First-principles data

r2SCAN predicts that GaY2N3 in C2/c has a calculated VBM–CBM gap of 2.03 eV.

r2SCAN gives CuNi2VTi4 in P4/mmm a largest atomic magnetic moment of 1.50 Bohr magnetons, a net magnetization of 0.00 T, a magnitude of the spin polarization at the Fermi level of 25 % and an energetic preference for ferromagnetism over the lowest-lying alternative ordering of 11 meV per magnetic atom.